First-principles data

| Compound | Space group | System | Functional | Remark | Result |
|---|---|---|---|---|---|
| hafnium(III) nitride | Fm$\bar{3}$m | substitutional Ta on the Hf site | r²SCAN | not checked against measurements | solution energy (against bulk Ta and bulk Hf) 1.73 eV |
| IrAl | Pm$\bar{3}$m | V_Ir–F complex | r²SCAN | not checked against measurements; the real crystal is probably full of vacancies, unlike this ideal one | log10 of the vacancies per host atom needed to trap half of the F (100 °C) -48.1; log10 of the vacancies per host atom needed to trap half of the F (400 °C) -27.2; log10 of the vacancies per host atom needed to trap half of the F (800 °C) -17.4 |
| T-phase (P4mm) PbTiO$_{3}$ (001) layer between two grounded Pt (001) contacts | - | 17 cation planes thick, ending in TiO2, fcc Pt strained to fit the film, abrupt single-domain model, with Nb in place of all the outermost cations at its top interface, polarized away from the top interface | TASK on r2SCAN+rVV10 geometries | the same calculation in HSE06 missed its lab check | electron barrier (interface that the polarization points away from) 0.55 eV; electron barrier (interface that the polarization points toward) 0.73 eV; hole barrier (interface that the polarization points away from) 2.01 eV; hole barrier (interface that the polarization points toward) 1.83 eV |
| the reaction CCCCC* → CCCC* + C* on Ir(211) | - | - | optB88-vdW//rev-vdW-DF2 | the same calculation in rev-vdW-DF2 missed its lab check | activation barrier from the adsorbed reactant 1.41 eV |